DFT results

Q: What does HSE06 + transition-state theory with r²SCAN prefactors give for interstitial H in amorphous In-Ga-Sn oxide (In:Ga:Sn = 4:1:1) (155-atom sample no. 5) (remark: a learned potential made the glass; the activation energy is too high, to judge by measurements on In-Ga-Zn oxides)?
A: The Arrhenius E$_{a}$ of defect diffusivity D, charge +1, 100–400 °C is 1.42 eV and the log10 of the diffusion pre-exponential factor D$_{0}$ in cm²/s, charge state +1, 100 to 400 °C is -1.1.

Q: What does HISS + transition-state theory with r²SCAN prefactors give for H interstitial in amorphous In-Ga-Zn-O (In:Ga:Zn = 2:2:1) (168-atom sample no. 7) (remark: a learned potential made the glass; the activation energy is too high, to judge by measurements)?
A: The Arrhenius E$_{a}$ of defect diffusivity D, charge +1, 100–400 °C is 1.11 eV and the log10 of the diffusion pre-exponential factor D$_{0}$ in cm²/s, charge state +1, 100 to 400 °C is -1.8.